When adsorbed O atom on the bare (110) surface of tungsten (θ = 0.88 nm⁻²) is calculated with rev-vdW-DF2, the shortest O-W bond length between adsorbate and surface is 2.05 Å.